Relaxed structures from a DFT study of interstitial Al in Mg3CdTe4 (P-43m)

They can include metastable forms and reference structures, such as a clean host or a free molecule. Learned potentials proposed many of the starting structures, and made any amorphous part.

A periodic cell (AlCd6Mg18Te24, charge -1), relaxed in r2SCAN+rVV10:
49
Lattice="6.4584 -6.4584 6.4584 6.4584 -6.4584 -6.4584 6.4584 12.9167 0" pbc="T T T"
Te 7.959 -4.985 -4.865
Te 11.175 4.799 -4.827
Mg 6.336 -3.364 -3.348
Mg 9.725 0.066 -3.33
Mg 9.675 -6.408 -3.214
Mg 12.727 -3.187 -3.157
Mg 12.838 3.27 -3.207
Mg 9.594 6.443 -3.235
Te 8.403 -2.032 -2.085
Te 4.506 1.818 -2.09
Te 14.434 -1.568 -1.588
Te 17.675 1.605 -1.616
Te 11.157 1.715 -1.612
Te 8.041 4.773 -1.634
Te 14.476 4.856 -1.625
Te 11.133 8.123 -1.643
Te 11.277 -4.899 -1.493
Cd 6.879 -0.149 -0.769
Cd 12.767 6.459 -0.069
Cd 12.959 -6.564 0.024
Mg 16.05 -3.227 -0.042
Cd 12.84 0.117 -0.016
Mg 16.075 3.231 -0.03
Cd 6.573 6.553 -0.02
Mg 9.669 -3.278 0.072
Mg 3.242 -3.121 0.082
Mg 9.548 3.195 0.124
Mg 3.515 2.914 0.266
Al 5.635 1.042 1.074
Te 7.886 -4.801 1.547
Te 11.203 -8.125 1.615
Te 14.493 -4.801 1.629
Te 11.186 -1.504 1.579
Te 14.492 1.672 1.648
Te 11.206 4.847 1.642
Te 4.91 4.975 1.581
Te 8.094 8.178 1.689
Te 4.839 -1.678 1.828
Te 8.237 1.776 2.102
Mg 9.501 -6.469 3.061
Mg 12.82 -3.145 3.114
Mg 12.843 3.247 3.228
Mg 9.608 6.453 3.257
Mg 6.502 -3.235 3.389
Mg 9.675 -0.125 3.464
Te 14.526 4.799 4.802
Te 11.296 1.654 4.88
Te 8.189 -1.813 5.074
Cd 12.813 6.353 6.401

A periodic cell (AlCd6Mg18Te24, charge -2, atomic moments summing to 0.3 μB), relaxed in r2SCAN+rVV10:
49
Lattice="6.4584 -6.4584 6.4584 6.4584 -6.4584 -6.4584 6.4584 12.9167 0" pbc="T T T"
Cd 7.514 -7.287 -5.311
Te 8.153 1.716 -4.845
Te 11.155 4.93 -4.752
Te 8.214 -4.446 -4.299
Mg 13.01 3.379 -3.359
Mg 9.669 -6.583 -3.291
Mg 9.755 0.023 -3.317
Mg 9.692 6.596 -3.144
Mg 6.329 -3.03 -2.996
Te 11.311 -4.84 -1.687
Te 14.538 -1.663 -1.721
Te 4.911 1.627 -1.662
Te 11.358 1.681 -1.741
Te 8.058 4.89 -1.661
Te 8.116 -1.414 -1.589
Te 8.11 -8.1 -1.518
Te 4.647 -4.612 -1.456
Mg 9.709 -3.164 -0.155
Mg 2.922 2.97 -0.177
Cd 6.417 -6.334 -0.094
Cd 13.022 -6.349 -0.065
Cd 12.924 -0.015 -0.111
Mg 9.704 3.253 -0.145
Mg 9.769 -9.722 0.014
Mg 16.188 -3.125 -0.011
Cd 6.385 6.438 0.018
Cd 6.482 0.081 0.129
Mg 2.943 -2.795 0.239
Te 11.416 -8.045 1.515
Te 8.142 -4.74 1.485
Te 14.551 1.572 1.539
Te 4.699 4.745 1.478
Te 11.242 4.873 1.501
Te 11.294 -1.614 1.573
Te 8.162 1.771 1.627
Te 8.066 8.035 1.612
Te 5.05 -1.686 1.764
Mg 9.8 -6.341 3.016
Mg 12.868 3.211 2.992
Mg 6.376 3.279 3.146
Mg 12.938 -3.188 3.203
Mg 9.775 0.108 3.161
Mg 9.685 6.454 3.176
Mg 6.667 -3.366 3.416
Te 8.247 -8.197 4.28
Te 8.203 -1.48 4.763
Te 11.336 1.733 4.798
Te 11.28 7.982 4.826
Al 7.508 -5.664 5.441

A periodic cell (AlCd6Mg18Te24, charge -1), relaxed in r2SCAN+rVV10:
49
Lattice="6.4584 -6.4584 6.4584 6.4584 -6.4584 -6.4584 6.4584 12.9167 0" pbc="T T T"
Te 8.057 -4.977 -4.82
Te 8.037 1.605 -4.776
Te 11.215 4.825 -4.81
Mg 6.41 -3.339 -3.309
Mg 9.685 -0.097 -3.252
Mg 9.707 -6.54 -3.231
Mg 12.839 3.23 -3.208
Mg 9.585 6.448 -3.234
Mg 12.808 -3.095 -2.97
Te 4.422 1.713 -2.159
Te 8.084 -1.812 -1.781
Te 11.151 8.107 -1.67
Te 11.144 1.661 -1.641
Te 7.996 4.816 -1.65
Te 14.484 4.807 -1.627
Te 11.208 -4.879 -1.535
Te 14.522 -1.501 -1.489
Cd 7.226 0.956 -1.201
Mg 16.085 3.167 -0.053
Cd 12.664 6.348 -0.068
Cd 12.923 -6.523 -0.003
Mg 9.556 -3.279 0.036
Mg 16.072 -3.249 0.038
Mg 3.302 -3.091 0.031
Cd 12.809 0.144 0.024
Mg 9.213 2.883 0.03
Cd 6.606 6.561 0.067
Mg 3.539 2.9 0.196
Al 5.793 1.182 1.107
Te 7.838 -4.903 1.508
Te 11.049 4.663 1.523
Te 11.232 -8.19 1.57
Te 5.032 -1.539 1.621
Te 11.157 -1.549 1.558
Te 4.936 4.897 1.635
Te 14.477 1.686 1.669
Te 8.179 8.205 1.702
Te 8.215 1.673 2.372
Mg 9.448 -6.602 2.981
Mg 12.781 -3.156 3.129
Mg 12.76 3.239 3.211
Mg 9.68 6.401 3.208
Mg 6.522 -3.219 3.296
Mg 9.767 -0.229 3.573
Te 14.473 4.768 4.797
Te 11.261 8.063 4.784
Te 11.315 1.629 4.959
Te 8.159 -1.857 5.098
Cd 12.86 6.415 6.422

A periodic cell (AlCd12Mg36Te48, charge -1), relaxed in r2SCAN+rVV10:
97
Lattice="6.4584 12.9167 6.4584 6.4584 6.4584 -12.9167 -6.4584 12.9167 -6.4584" pbc="T T T"
Te 1.597 20.97 -17.721
Mg 0.044 16.141 -16.109
Mg 3.232 25.844 -16.099
Te 1.723 17.728 -14.57
Te 4.864 14.476 -14.501
Te 4.841 27.451 -14.504
Te 4.828 20.974 -14.408
Mg 3.282 9.664 -12.924
Cd 0.034 12.896 -12.904
Mg -3.204 16.132 -12.892
Mg 3.266 16.117 -12.932
Cd 0.103 19.3 -12.922
Cd 6.509 19.335 -12.858
Cd 6.472 25.791 -12.88
Mg 3.229 22.582 -12.841
Te 4.938 11.248 -11.354
Te 1.671 14.535 -11.276
Te 4.843 17.698 -11.26
Te -1.597 17.751 -11.304
Te 1.643 20.974 -11.232
Te 4.824 24.183 -11.232
Te 8.074 27.413 -11.241
Mg 3.363 12.902 -9.8
Mg 3.26 6.422 -9.68
Mg 6.471 9.66 -9.672
Mg 6.463 16.09 -9.678
Mg 0.017 16.157 -9.714
Mg 3.248 19.331 -9.674
Mg 0.012 22.582 -9.667
Mg 6.485 22.582 -9.679
Mg 3.245 25.822 -9.647
Te 2.056 10.835 -8.505
Te -1.751 14.652 -8.299
Te 4.919 7.988 -8.091
Te 8.117 11.246 -8.066
Te 4.833 14.513 -8.069
Te 1.659 17.705 -8.071
Te 8.133 17.672 -8.124
Te 4.853 20.973 -8.104
Te 1.661 24.159 -8.073
Te 8.121 24.169 -8.081
Te 4.847 27.457 -8.068
Cd 0.611 12.491 -6.863
Cd 6.516 19.325 -6.518
Cd 0.055 19.381 -6.45
Mg 3.267 22.56 -6.458
Cd 0.024 6.436 -6.432
Mg 3.349 9.54 -6.425
Cd 6.481 12.874 -6.44
Mg 9.697 16.112 -6.428
Mg 3.31 16.181 -6.422
Mg -3.078 16.016 -6.324
Al -0.862 13.898 -5.401
Te 8.158 20.921 -4.9
Te 1.667 8.057 -4.789
Te 4.83 11.252 -4.804
Te 8.097 14.522 -4.795
Te 11.302 17.695 -4.808
Te -1.623 17.838 -4.8
Te 4.908 17.776 -4.809
Te 1.691 20.982 -4.795
Te 4.851 24.159 -4.829
Te -1.76 11.056 -4.665
Te 1.969 14.821 -4.502
Mg -3.129 12.974 -3.264
Mg -0.144 16.046 -3.276
Mg 6.444 22.442 -3.331
Mg 3.208 25.793 -3.259
Mg 0.057 3.223 -3.203
Mg -3.195 6.436 -3.216
Mg 3.263 6.398 -3.199
Mg 0.018 9.626 -3.167
Mg 6.465 16.124 -3.202
Mg 3.217 19.288 -3.181
Mg 0.027 22.547 -3.202
Mg 3.302 12.891 -3.133
Te 1.755 4.725 -1.592
Te 4.844 8.069 -1.62
Te 1.663 11.246 -1.598
Te 4.888 14.532 -1.556
Te 1.565 17.692 -1.622
Te 8.116 17.722 -1.621
Te 4.827 20.96 -1.623
Te 1.65 24.159 -1.622
Cd 0.13 6.398 -0.057
Mg 3.262 9.647 0.031
Cd 6.495 12.868 0.036
Mg 3.223 16.152 -0.015
Mg 3.203 22.531 0.027
Cd 0.006 25.794 0.007
Te 1.652 8.073 1.649
Te 8.097 14.531 1.624
Te 4.863 11.229 1.657
Te 1.682 14.536 1.66
Te 4.847 17.708 1.651
Mg 3.27 12.88 3.23
Te 4.86 14.52 4.809

A periodic cell (AlCd12Mg36Te48, charge -1), relaxed in r2SCAN+rVV10:
97
Lattice="6.4584 12.9167 6.4584 6.4584 6.4584 -12.9167 -6.4584 12.9167 -6.4584" pbc="T T T"
Cd 0.009 19.369 -19.35
Te 1.657 20.95 -17.706
Mg 0.024 16.176 -16.088
Mg 3.221 25.827 -16.063
Te 1.724 17.725 -14.53
Te 4.797 21.001 -14.466
Te 4.825 27.458 -14.471
Cd 0.04 19.4 -12.999
Cd 0.004 12.928 -12.881
Mg 3.256 16.085 -12.87
Cd 6.468 19.369 -12.875
Mg 3.227 22.605 -12.84
Cd 6.518 25.965 -12.759
Te 4.879 11.212 -11.359
Te -1.659 17.805 -11.414
Te 1.634 20.975 -11.259
Te 1.657 14.503 -11.207
Te 8.045 14.482 -11.203
Te 4.831 17.706 -11.249
Te 4.851 24.224 -11.243
Mg -0.075 16.225 -9.794
Mg 6.481 9.656 -9.704
Mg 3.304 12.761 -9.7
Mg 3.213 19.321 -9.669
Mg 9.696 19.327 -9.67
Mg 6.481 22.602 -9.665
Mg 3.215 25.828 -9.661
Mg 6.416 16.092 -9.627
Te -1.936 14.626 -8.593
Te 1.663 11.084 -8.226
Te 4.819 8.088 -8.126
Te 1.569 17.723 -8.089
Te 8.081 17.697 -8.085
Te 4.841 20.954 -8.129
Te 1.615 24.142 -8.12
Te 8.104 24.207 -8.077
Te 4.826 27.466 -8.082
Te 8.08 11.242 -8.048
Te 4.76 14.489 -8.048
Cd 0.853 13.847 -7.64
Mg 3.202 9.644 -6.46
Mg 3.227 22.533 -6.524
Mg 9.671 22.544 -6.471
Cd 0.002 6.455 -6.431
Mg -3.084 9.789 -6.428
Cd 6.446 12.903 -6.441
Mg 2.829 15.803 -6.444
Mg 9.675 16.146 -6.416
Cd 6.356 19.238 -6.441
Cd 0.024 19.418 -6.449
Mg -2.853 15.842 -6.278
Al -0.594 14.144 -5.355
Te -1.376 11.395 -4.892
Te 4.647 17.595 -4.926
Te 8.057 20.902 -4.902
Te 4.814 24.111 -4.905
Te 1.659 8.041 -4.776
Te 4.8 11.249 -4.82
Te 8.071 14.542 -4.798
Te 11.291 17.726 -4.792
Te 1.669 21.01 -4.795
Te -1.584 17.838 -4.744
Te 1.797 14.686 -4.085
Mg 3.073 25.694 -3.436
Mg -3.124 12.87 -3.27
Mg 6.377 16.159 -3.278
Mg 6.443 22.502 -3.309
Mg 3.219 6.35 -3.18
Mg -3.182 6.456 -3.195
Mg 6.424 9.635 -3.246
Mg 0.027 9.677 -3.214
Mg 3.255 19.323 -3.234
Mg 9.661 19.36 -3.231
Mg 0.024 22.547 -3.157
Mg 0.091 3.223 -3.142
Mg 3.35 12.744 -2.979
Mg -0.06 16.347 -2.944
Te 8.039 17.727 -1.669
Te -1.581 8.071 -1.594
Te 4.793 8.063 -1.623
Te 4.894 14.541 -1.56
Te 4.821 20.988 -1.631
Te 1.646 24.168 -1.6
Te 1.808 4.664 -1.487
Te 1.631 11.177 -1.493
Te 1.688 17.875 -1.443
Cd 0.104 6.365 -0.06
Cd 6.431 12.81 0.007
Mg 9.634 16.128 -0.024
Mg 3.226 9.57 0.11
Mg 3.277 16.137 0.051
Te 7.987 14.532 1.551
Te 4.835 11.203 1.688
Te 1.665 14.538 1.667
Te 4.881 17.719 1.706
Te 1.754 21.13 1.717
Te 4.84 14.515 4.817

A periodic cell (AlCd6Mg18Te24, atomic moments summing to 0.4 μB), relaxed in r2SCAN+rVV10 with forces of up to 0.11 eV/Å left:
49
Lattice="6.4584 -6.4584 6.4584 6.4584 -6.4584 -6.4584 6.4584 12.9167 0" pbc="T T T"
Te 8.016 -4.933 -4.813
Te 8.051 1.589 -4.825
Te 11.212 4.794 -4.822
Mg 9.6 -6.591 -3.189
Mg 6.389 -3.307 -3.248
Mg 12.799 -3.183 -3.182
Mg 9.666 -0.044 -3.229
Mg 6.438 3.186 -3.205
Mg 12.848 3.214 -3.215
Mg 9.648 6.439 -3.215
Te 8.139 -1.818 -1.707
Te 4.704 1.597 -1.653
Te 17.671 1.628 -1.655
Te 11.235 -4.91 -1.628
Te 14.498 -1.639 -1.613
Te 11.248 1.597 -1.61
Te 8.035 4.83 -1.626
Te 14.45 4.775 -1.571
Te 11.205 8.089 -1.606
Cd 7.523 0.903 -1.102
Cd 12.896 -6.509 -0.003
Mg 9.68 -3.305 0.039
Mg 16.079 -3.257 0
Mg 3.204 -3.175 0.02
Cd 12.887 -0.013 0.038
Cd 19.278 -0.031 -0.031
Mg 9.59 3.178 -0.023
Mg 16.09 3.19 0.014
Cd 12.821 6.448 0.032
Cd 6.47 6.555 -0.033
Mg 3.211 3.2 0.147
Al 5.154 1.183 1.309
Te 11.246 -8.14 1.628
Te 11.26 -1.68 1.646
Te 4.883 -1.605 1.6
Te 11.178 4.789 1.624
Te 4.852 4.91 1.596
Te 8.028 -4.854 1.652
Te 14.51 1.617 1.668
Te 8.078 8.14 1.653
Te 8.053 1.596 1.752
Mg 9.602 -6.546 3.193
Mg 12.839 3.218 3.204
Mg 9.618 6.442 3.226
Mg 6.425 -3.236 3.251
Mg 9.671 -0.115 3.289
Te 11.213 1.634 4.801
Te 14.471 4.785 4.819
Te 8.082 -1.725 4.886

A periodic cell (AlCd12Mg36Te48, charge +3), relaxed in r2SCAN+rVV10:
97
Lattice="6.4584 12.9167 6.4584 6.4584 6.4584 -12.9167 -6.4584 12.9167 -6.4584" pbc="T T T"
Te 1.693 21.066 -17.674
Mg 3.223 19.181 -16.144
Te 4.789 14.555 -14.582
Te 4.756 21.07 -14.611
Te 1.589 17.717 -14.523
Cd 6.419 12.952 -12.946
Mg 3.203 16.108 -12.933
Cd -0.042 19.351 -12.9
Cd 6.481 25.856 -12.887
Mg 3.216 22.595 -12.722
Te 4.807 11.307 -11.321
Te 1.627 14.547 -11.283
Te -1.664 17.721 -11.284
Te 4.785 17.735 -11.304
Te 4.846 24.221 -11.261
Te 8.107 27.463 -11.261
Te 1.588 20.966 -11.246
Mg 6.271 9.683 -9.687
Mg 3.19 12.892 -9.711
Mg 9.691 13.115 -9.682
Mg -0.03 16.126 -9.728
Mg 6.477 16.195 -9.696
Mg 3.231 19.365 -9.671
Mg 9.668 19.413 -9.705
Mg 9.68 25.79 -9.693
Mg 6.455 29.015 -9.678
Mg 6.425 22.605 -9.638
Mg 3.227 25.79 -9.631
Te 8.154 11.223 -8.153
Te 4.81 14.566 -8.169
Te 4.791 8.056 -8.076
Te 1.627 11.27 -8.108
Te -1.616 14.515 -8.113
Te 1.63 17.685 -8.111
Te 8.098 17.773 -8.103
Te 4.795 20.996 -8.08
Te 11.256 21.076 -8.113
Te 1.618 24.168 -8.066
Te 8.076 24.197 -8.089
Te 4.808 27.46 -8.091
Cd 12.629 19.114 -6.74
Cd 0.272 19.662 -6.734
Mg -3.235 16.144 -6.642
Mg 3.186 9.668 -6.48
Cd 0.025 12.882 -6.496
Mg 3.26 16.148 -6.46
Mg 9.672 16.179 -6.467
Cd 6.454 19.388 -6.456
Cd 6.449 25.837 -6.463
Mg 3.246 22.614 -6.433
Mg 9.633 22.61 -6.44
Cd 6.23 13.171 -6.248
Te 4.819 11.239 -4.852
Te -1.607 11.263 -4.864
Te 1.665 14.513 -4.871
Te 1.628 8.085 -4.831
Te 8.15 14.539 -4.813
Te -1.699 17.68 -4.756
Te 4.851 17.714 -4.837
Te 11.267 17.732 -4.776
Te 1.658 21.01 -4.768
Te 8.072 21.01 -4.819
Te 4.832 24.202 -4.822
Mg 3.198 6.43 -3.265
Mg -0.021 9.646 -3.253
Mg 3.231 25.841 -3.273
Mg 6.451 9.696 -3.21
Mg 3.262 12.916 -3.247
Al -3.234 16.148 -3.234
Mg 0.19 16.14 -3.233
Mg 6.48 16.14 -3.225
Mg 3.286 19.338 -3.228
Mg 9.63 19.378 -3.226
Mg -0.007 22.638 -3.245
Mg 6.438 22.599 -3.231
Te 4.757 8.101 -1.657
Te 1.637 11.268 -1.695
Te 4.837 14.537 -1.66
Te 1.589 4.848 -1.647
Te 8.085 17.732 -1.632
Te 1.654 17.769 -1.609
Te 4.82 21.007 -1.64
Te -1.6 21.052 -1.6
Te 1.679 24.19 -1.643
Mg 3.232 9.728 0.012
Cd 6.458 12.923 -0.004
Mg 9.672 16.134 -0.014
Mg 3.28 16.152 -0.032
Cd 6.452 19.373 -0.014
Mg 3.232 22.56 0.008
Cd 0.236 12.709 0.206
Te 1.6 8.126 1.597
Te 4.811 11.313 1.641
Te 8.091 14.547 1.623
Te 1.628 14.623 1.624
Te 4.827 17.741 1.621
Mg 6.471 16.151 3.181

A periodic cell (AlCd12Mg36Te48, charge +1), relaxed in r2SCAN+rVV10:
97
Lattice="6.4584 12.9167 6.4584 6.4584 6.4584 -12.9167 -6.4584 12.9167 -6.4584" pbc="T T T"
Mg 3.13 19.311 -16.062
Te 1.592 17.68 -14.515
Mg 3.234 16.119 -12.9
Cd -0.01 19.362 -12.887
Mg 3.224 22.611 -12.911
Cd 6.454 25.865 -12.904
Te 4.861 11.263 -11.339
Te 1.633 14.52 -11.282
Te -1.654 17.72 -11.276
Te 4.827 17.724 -11.293
Te 1.641 20.999 -11.295
Te 4.839 24.194 -11.301
Mg 3.299 12.916 -9.758
Mg 6.456 9.687 -9.696
Mg 6.468 16.135 -9.702
Mg 0.022 16.152 -9.713
Mg 3.243 19.37 -9.705
Mg 0.011 22.61 -9.71
Mg 6.463 22.597 -9.699
Mg 3.226 25.818 -9.71
Mg 6.431 29.031 -9.699
Te 1.766 11.147 -8.237
Te 4.858 8.044 -8.122
Te 8.112 11.264 -8.123
Te -1.617 14.529 -8.087
Te 4.83 14.533 -8.11
Te 1.642 17.737 -8.113
Te 8.097 17.724 -8.116
Te 4.827 21.003 -8.11
Te 1.637 24.194 -8.112
Te 8.101 24.19 -8.111
Te 4.81 27.444 -8.106
Cd 0.191 12.731 -6.662
Mg 3.303 9.63 -6.464
Cd 6.485 12.908 -6.484
Mg 9.683 16.13 -6.482
Mg -3.322 16.241 -6.53
Mg 3.251 16.154 -6.498
Cd 0.039 19.418 -6.509
Cd 6.455 19.35 -6.496
Mg 3.236 22.605 -6.485
Mg 9.691 22.589 -6.491
Cd 6.464 25.821 -6.488
Te 1.634 8.107 -4.861
Te -1.616 11.308 -4.86
Te 4.834 11.287 -4.855
Te -4.842 14.529 -4.858
Al -1.544 14.46 -4.927
Te 1.615 14.534 -4.859
Te -1.614 17.762 -4.858
Te 8.113 20.966 -4.872
Te 8.099 14.54 -4.842
Te 4.823 17.728 -4.838
Te 11.283 17.714 -4.84
Te 1.652 21.012 -4.838
Te 4.835 24.196 -4.842
Mg 3.235 6.484 -3.265
Mg 9.69 19.346 -3.251
Mg 3.261 19.393 -3.255
Mg 6.454 22.541 -3.317
Mg 0 22.596 -3.257
Mg 3.218 25.807 -3.261
Mg 0.021 9.68 -3.237
Mg 3.25 12.898 -3.236
Mg 6.467 16.136 -3.249
Mg 0.061 16.245 -3.147
Te 1.594 4.866 -1.707
Te -1.651 8.115 -1.667
Te 4.828 8.1 -1.667
Te 1.639 11.282 -1.655
Te 4.824 14.552 -1.656
Te 8.098 17.728 -1.652
Te -1.626 21.005 -1.658
Te 1.636 24.187 -1.657
Te -1.623 14.535 -1.63
Te 1.689 17.79 -1.603
Te 4.849 21.02 -1.647
Cd -0.007 6.497 -0.026
Mg 3.239 9.686 -0.022
Cd 0.034 12.888 0.024
Cd 6.462 12.906 -0.021
Mg 3.256 16.134 0.004
Mg 9.685 16.133 -0.02
Cd 6.472 19.361 -0.025
Mg 3.219 22.589 -0.037
Te 1.644 8.093 1.61
Te 4.829 11.274 1.611
Te 8.098 14.545 1.622
Te 1.648 14.554 1.626
Te 4.831 17.749 1.616
Te 1.654 21.028 1.641
Mg 3.225 6.471 3.219
Mg 3.231 12.896 3.208
Mg 6.443 16.131 3.188
Mg 3.23 19.365 3.216
Te 4.823 14.546 4.789
Cd 6.418 12.875 6.408

A periodic cell (AlCd12Mg36Te48, atomic moments summing to 0.5 μB), relaxed in r2SCAN+rVV10:
97
Lattice="6.4584 12.9167 6.4584 6.4584 6.4584 -12.9167 -6.4584 12.9167 -6.4584" pbc="T T T"
Te 1.572 20.977 -17.762
Mg 0.015 16.142 -16.143
Te 1.656 17.742 -14.568
Te 4.831 14.514 -14.532
Te 4.841 20.986 -14.498
Mg 3.246 9.677 -12.924
Mg 3.244 16.145 -12.944
Cd 0.033 19.359 -12.938
Mg 3.237 22.59 -12.908
Cd 6.453 25.819 -12.915
Te 4.866 11.265 -11.319
Te 1.652 14.55 -11.301
Te 4.841 17.709 -11.288
Te -1.62 17.754 -11.32
Te 1.644 20.993 -11.289
Te 4.827 24.182 -11.282
Te 8.073 27.432 -11.269
Mg 3.311 12.945 -9.768
Mg 6.453 9.668 -9.699
Mg 6.482 16.129 -9.698
Mg 0.024 16.181 -9.747
Mg 3.253 19.364 -9.714
Mg 0.02 22.595 -9.706
Mg 6.471 22.593 -9.698
Mg 3.244 25.822 -9.694
Te 1.868 11.046 -8.331
Te -1.682 14.614 -8.239
Te 4.861 8.051 -8.106
Te 8.117 11.247 -8.12
Te 4.843 14.537 -8.097
Te 1.657 17.732 -8.116
Te 8.115 17.718 -8.111
Te 4.836 20.993 -8.113
Te 1.645 24.188 -8.105
Te 8.105 24.181 -8.098
Te 4.832 27.46 -8.1
Cd 0.266 12.582 -6.765
Cd 6.492 12.892 -6.479
Mg 9.691 16.122 -6.466
Mg 3.28 16.178 -6.477
Cd 0.032 19.388 -6.493
Cd 6.478 19.355 -6.494
Mg 3.245 22.59 -6.482
Cd 6.473 25.825 -6.473
Mg 3.242 29.054 -6.466
Mg 3.31 9.608 -6.43
Mg -3.23 16.125 -6.428
Al -1.198 14.141 -5.245
Te 8.121 20.959 -4.871
Te 1.653 8.071 -4.823
Te -1.681 11.127 -4.759
Te 4.837 11.282 -4.835
Te 8.101 14.532 -4.828
Te 1.758 14.62 -4.771
Te 11.278 17.706 -4.829
Te -1.62 17.79 -4.845
Te 4.859 17.754 -4.832
Te 1.664 20.999 -4.836
Te 4.836 24.186 -4.838
Mg 6.433 22.506 -3.312
Mg 3.2 25.812 -3.276
Mg 0.015 3.221 -3.23
Mg 3.246 6.423 -3.229
Mg 0.028 9.624 -3.184
Mg -3.217 12.941 -3.244
Mg 3.272 12.907 -3.2
Mg 6.473 16.138 -3.238
Mg -0.03 16.154 -3.218
Mg 3.228 19.345 -3.233
Mg -3.225 19.376 -3.236
Mg 9.706 19.359 -3.239
Mg 0.008 22.575 -3.245
Te 4.84 8.087 -1.667
Te 1.643 24.173 -1.65
Te 1.651 4.804 -1.632
Te 1.661 11.261 -1.636
Te 4.85 14.555 -1.625
Te 1.626 17.732 -1.629
Te 8.108 17.731 -1.645
Te -1.63 20.998 -1.641
Te 4.825 20.989 -1.636
Cd 0.03 6.438 -0.012
Mg 3.256 9.66 -0.005
Cd 0.04 12.888 0.025
Cd 6.468 12.902 -0.01
Mg 3.238 16.144 -0.006
Cd 6.472 19.354 -0.001
Mg 3.192 22.547 -0.002
Te 1.647 8.083 1.623
Te 4.84 11.262 1.624
Te 1.663 14.545 1.638
Te 8.084 14.549 1.608
Te 4.833 17.73 1.638
Mg 3.248 12.899 3.218
Mg 3.238 19.362 3.23
Te 4.824 14.544 4.804
Cd 6.424 12.871 6.423

A periodic cell (AlCd12Mg36Te48, charge +2, atomic moments summing to 0.5 μB), relaxed in r2SCAN+rVV10:
97
Lattice="6.4584 12.9167 6.4584 6.4584 6.4584 -12.9167 -6.4584 12.9167 -6.4584" pbc="T T T"
Mg 3.22 19.214 -16.142
Te 1.601 17.72 -14.517
Cd 6.444 12.929 -12.911
Mg 3.226 16.117 -12.917
Cd -0.026 19.362 -12.89
Mg 3.231 22.608 -12.776
Te 4.802 11.293 -11.299
Te 1.634 14.544 -11.287
Te -1.652 17.725 -11.279
Te 4.798 17.74 -11.288
Te 1.616 20.988 -11.261
Te 4.853 24.222 -11.27
Mg -0.006 9.696 -9.689
Mg 6.307 9.674 -9.684
Mg 3.201 12.908 -9.69
Mg -0.001 16.138 -9.719
Mg 6.469 16.18 -9.688
Mg 3.24 19.377 -9.672
Mg 0.008 22.613 -9.674
Mg 6.456 22.608 -9.663
Mg 3.233 25.824 -9.665
Mg 6.456 29.034 -9.679
Te 4.794 8.062 -8.07
Te 1.629 11.282 -8.091
Te 8.095 11.282 -8.103
Te -1.612 14.523 -8.121
Te 4.814 14.566 -8.138
Te 1.648 17.706 -8.112
Te 8.1 17.761 -8.098
Te 4.819 21.011 -8.093
Te 1.636 24.191 -8.09
Te 8.092 24.203 -8.095
Te 4.818 27.466 -8.092
Mg -3.226 16.146 -6.626
Cd 0.145 19.522 -6.606
Mg 3.199 9.683 -6.461
Cd 0.011 12.913 -6.458
Mg 3.264 16.157 -6.46
Mg 9.683 16.175 -6.462
Cd 6.464 19.392 -6.462
Mg 3.245 22.616 -6.46
Mg 9.653 22.603 -6.456
Cd 6.456 25.835 -6.467
Cd 6.344 13.046 -6.353
Te 1.63 8.086 -4.828
Te -1.611 11.26 -4.842
Te 4.825 11.251 -4.832
Te -4.815 14.55 -4.825
Te 1.669 14.541 -4.847
Te 8.13 14.557 -4.82
Te -1.627 17.748 -4.838
Te 4.847 17.74 -4.833
Te 11.277 17.737 -4.791
Te 1.659 21.023 -4.799
Te 8.085 21.015 -4.817
Te 4.833 24.2 -4.834
Mg 3.218 6.449 -3.255
Al -3.226 16.156 -3.258
Mg 3.234 25.831 -3.27
Mg -3.216 6.44 -3.222
Mg 0.001 9.656 -3.231
Mg 3.264 12.919 -3.238
Mg 6.47 16.148 -3.233
Mg 0.16 16.162 -3.231
Mg 3.273 19.373 -3.237
Mg 9.648 19.372 -3.228
Mg 0.008 22.63 -3.244
Te 1.6 4.845 -1.652
Te 4.789 8.106 -1.659
Te 1.647 11.279 -1.678
Te 4.839 14.55 -1.651
Te -1.639 14.558 -1.652
Te -1.636 8.09 -1.635
Te 8.089 17.732 -1.634
Te 1.665 17.777 -1.612
Te -1.595 21.045 -1.604
Te 4.833 21.014 -1.641
Te 1.675 24.191 -1.644
Mg 3.24 9.717 -0.001
Cd 6.466 12.92 -0.011
Mg 3.268 16.149 -0.014
Mg 9.678 16.138 -0.01
Cd 0.033 19.401 0.029
Cd 6.461 19.373 -0.013
Mg 3.24 22.575 0
Cd 0.127 12.807 0.106
Te 1.623 8.124 1.613
Te 4.828 11.298 1.632
Te 8.093 14.548 1.626
Te 1.644 14.594 1.631
Te 4.829 17.747 1.626
Te 1.658 21.016 1.659
Mg 3.247 6.615 3.234
Mg 3.224 12.926 3.214
Mg 6.46 16.144 3.192
Te 4.806 14.588 4.805
Cd 6.312 12.777 6.304

A periodic cell (AlCd6Mg18Te24, charge +3), relaxed in r2SCAN+rVV10:
49
Lattice="6.4584 -6.4584 6.4584 6.4584 -6.4584 -6.4584 6.4584 12.9167 0" pbc="T T T"
Cd 12.846 6.5 -6.139
Te 8.126 -4.792 -4.765
Te 11.225 4.763 -4.76
Te 11.24 -1.651 -4.731
Te 8.117 1.625 -4.73
Mg 9.68 -6.445 -3.181
Mg 12.836 -3.256 -3.15
Mg 6.516 -3.21 -3.166
Mg 6.516 3.226 -3.154
Mg 12.865 3.188 -3.177
Mg 9.677 6.4 -3.16
Mg 9.683 -0.01 -3.14
Te 4.794 -4.79 -1.643
Te 14.492 -1.692 -1.559
Te 4.861 1.665 -1.561
Te 14.59 4.746 -1.644
Te 11.248 -4.883 -1.535
Te 8.083 -1.639 -1.527
Te 11.291 1.621 -1.535
Te 8.102 4.841 -1.526
Cd 12.924 6.438 -0.217
Mg 16.106 -3.276 0.038
Mg 9.834 -3.101 -0.029
Mg 9.544 3.077 -0.024
Mg 3.249 3.249 0.04
Cd 12.976 -6.418 0.074
Cd 12.866 -0.068 0.064
Cd 6.505 0.062 0.054
Cd 6.366 6.388 0.058
Mg 16.073 3.295 0.156
Mg 9.784 9.567 0.17
Te 11.349 -8.136 1.648
Te 4.792 -1.568 1.622
Te 14.592 1.544 1.637
Te 8.008 8.098 1.627
Te 7.993 -4.954 1.784
Te 11.285 -1.658 1.765
Te 8.079 1.644 1.766
Te 11.397 4.904 1.777
Mg 9.427 6.411 3.248
Mg 9.922 -6.481 3.291
Mg 6.447 -3.011 3.252
Mg 9.678 -0.011 3.297
Mg 12.952 2.989 3.279
Al 12.924 6.434 3.309
Te 8 -8.002 4.815
Te 11.33 7.998 4.75
Te 8.098 -1.625 4.9
Te 11.26 1.606 4.891
